First-principles data

* Ge2TeSe in R-3m: HSE06+D3 theoretical minimum vertical gap between the valence and conduction bands 0.33 eV, ρ 6.31 g/cm3, energy above the convex hull of competing phases 43 meV atom⁻¹